Crystal; Symmetry; Functional; Debye temperature from elastic wave velocities [K]
Ga2CoSe4; I-42m, no. 121; PET-OMat-S (machine-learned potential); 241.4